Ga3Al5In2Sb10 in No. 6 | PBE+D3(BJ) (remark: doubtful: it includes the strain energy of another functional's geometry) | enthalpy of mixing ΔH_mix from the R3m end members InGa4Sb5 and InAl4Sb5 1.961 meV atom⁻¹